Simulation summary

compound  case  method  remark  isotropic hyperfine interaction with the indium-115 nucleus [MHz]  principal value of A(¹¹⁵In) with the smallest magnitude [MHz]  ¹¹⁵In hyperfine interaction along the principal axis of second-strongest coupling [MHz]  ¹¹⁵In hyperfine coupling tensor principal component (largest in magnitude) [MHz]
low-density amorphous structure of InGaZnO₄ at 4.75 grams per cubic centimetre  In atom (neighbours O at 2.11, 2.11, 2.15, 2.16 and 2.24 Å; nearest metal Zn at 2.92 Å; 2.5 Å from the defect) at interstitial H (charge 0; as H on metal; nearest metals In at 2.3 Å, In at 2.5 Å, In at 2.6 Å, Ga at 2.7 Å and In at 2.8 Å)  HSE06 on r2SCAN geometries  a learned potential made the glass; the structure isn't a minimum in HSE06; this method's Ga and In couplings were 30 to 70% too small in two measured radicals; the isotropic part lacks core polarization; this form is never the stable one in HSE06  -133  -130  -133  -136